Simulation summary

crystal, space group, functional, average volume per atom [Å^3/atom]
Y3TiCo8, R3m, PBEsol, 13.8